| formula | symmetry | system | theory | remark | result | experiment |
|---|---|---|---|---|---|---|
| VCoSi | F-43m | neutral Si_V, relative to the pure elements, supercell of 24 atoms | DFT (PBE) | - | defect formation enthalpy ΔH_f 0.98 eV | - |
| HfZrO4 | P21 | (001) surface, 15.7 Å film | DFT (PBEsol) | - | conduction band minimum below the vacuum level 1.47 eV | - |
| PdNi4 | C2/m | - | r2SCAN meta-GGA | - | magnetic moment 0.67 μ_B/atom | - |
| GaAl5P6 | Cm | - | HSE06 hybrid DFT | - | calculated largest E_g near the Fermi energy 2.764 eV; calculated HOMO-LUMO gap 2.764 eV | - |
| K2TaNbO6 | Fm-3m | neutral V_K, 30 atoms/cell | DFT (PBE) | - | average nearest-neighbor outward relaxation at the defect site 0.016 Å; maximum host-atom displacement Δr_max 0.047 Å | - |
| NaLiTaNbO6 | R3 | neutral O_i, relative to the pure elements, supercell of 40 atoms | DFT (PBEsol) | doubtful: it includes the strain energy of another functional's geometry | defect formation enthalpy ΔH_f 1.15 eV | - |
| hafnium titanate (HfTiO4) | Pmma | (100) facet, film 5.9 angstroms in thickness | DFT (PBE) | - | specific surface energy 0.80 J m-2 | - |
| NaLuO2(001) surface | I41/amd | film 7.5 angstroms in thickness | DFT (PBE) | - | conduction band minimum below the vacuum level 1.54 eV | - |
| zinc-blende aluminum antimonide | - | - | DFT (PBE) | - | ΔE_f -0.17 eV atom⁻¹ | formation enthalpy -50.2 kJ/mol, or -0.26 eV/atom |
| Nb2CN | P-6m2 | Sb_Nb, 12.5% Sb doping | DFT (PBEsol) | - | a-axis lattice constant 3.010 Å; lattice parameter c 5.782 Å; mean dopant–neighbour distance over the 6 closest atoms 2.434 Å; change in average atomic volume 3.690 % | - |
| marcasite-type ruthenium diantimonide(010) surface | - | film 13.3 angstroms in thickness | PET-MAD-S 1.6 (machine-learned potential) | - | specific surface energy 1.25 J m-2 | - |
| rhombohedral gallium trifluoride | - | - | HSE06@PBE | - | calculated largest E_g near the Fermi energy 7.006 eV; calculated HOMO-LUMO gap 7.006 eV | band gap 9.8 eV |
| SrSnO2 | - | two-dimensional structure | r2SCAN meta-GGA | doubtful | conduction band minimum below the vacuum level 0.76 eV | - |
| stannous oxide (SnO) | - | neutral V_Sn in a sheet, 36 atoms/cell | HSE06 hybrid DFT | doubtful: this k-mesh is coarse for a metal | work function 5.57 eV | - |
| Au3In2Bi(010) surface | C2/m | film 5.4 angstroms in thickness | PBEsol+D3(BJ) | doubtful: it includes the strain energy of another functional's geometry | specific surface energy 0.98 J m-2 | - |
| TiTaRu2 | P4/mmm | neutral Ru-on-Ta antisite, 32-atom cell, from the pure elements | DFT (PBEsol) | - | defect formation enthalpy ΔH_f 0.31 eV | - |
| SnGeO4(001) surface | P-421m | film 18.3 angstroms in thickness | PBE0@PBE | - | calculated bandgap energy 2.53 eV | - |
| SnSiO4 | Cmmm | - | HSE06@PBE | - | calculated bandgap energy 4.04 eV | - |
| TiNiSi(110) surface | F-43m | film 7.9 angstroms in thickness | DFT (PBE) | - | mean nearest-neighbour distance 2.339 Å; slab thickness between the outermost nuclei 5.901 Å; shortest interatomic distance 2.304 Å | - |
| monoclinic strontium zinc tungstate | - | - | DFT-LDA | - | ΔE_f -2.85 eV atom⁻¹ | - |
| beryllia (BeO) | P42/mnm | neutral V_Be, Be-rich case, periodic cell with 32 atoms | PET-OMat-S (machine-learned potential) | - | defect formation enthalpy ΔH_f 8.41 eV | - |
| NaBaPdH3 | P63/mmc | Sr_Na, site fraction 1/6 | revPBE | doubtful: it includes the strain energy of another functional's geometry | substitution energy -0.12 eV | - |
| PtCuSn2 | Pnnm | (010) surface, 10.7 Å film | DFT (PBE) | - | work function 4.37 eV | - |
| CoFe | Cmmm | (010) surface, 8.0 Å film | DFT (PBEsol) | - | magnetic moment 2.23 μ_B/atom | - |